Calculated properties

A (110) thin film of SrCaPtAu (~8 Å thick) was studied in HSE06, where its WF equals 2.8 eV.

Within PBEsol, a (1 0 0)-oriented surface of Mn2FeCo (I-4m2, #119) (5.2 Å thick film) (remark: doubtful) is found to have a magnetization M of 1.4 Bohr magnetons per atom.

Within LDA, silver replacing platinum (Ag_Pt) in Pt2B (P6_3/mmc, #194) (1 in every 16 substituted) is found to have a density of states within about 0.4 eV of the Fermi energy of 0.457 states/eV per atom.

Within HSE06, the (110) surface of Cs2KIrH6 (Fm-3m) (12.4 Å film) is found to have a computed lowest direct band-gap energy E_dir of 2.819 eV.

The (100) surface of Cu2InAlS4 (I-42m) (5.4 Å film) was studied in PBEsol, where its surface energy equals 0.8 J/m2.

A (1 0 0)-oriented surface of Hg3STe2 (Cmc2_1, #36) (6.7 Å thick film) was studied in HSE03, where its computed lowest direct band-gap energy E_dir equals 1.712 eV.

Within PBEsol, Nb4SbSe8 (F-43m, #216) is found to have a lowest zone-center optical phonon frequency (negative if imaginary) of -70.96 cm-1.

L21 NbCo2Al was studied in r²SCAN, where its cell parameter a equals 5.930 Å. In the lab, it shows a = 5.946 Å (L2_1 (Heusler)).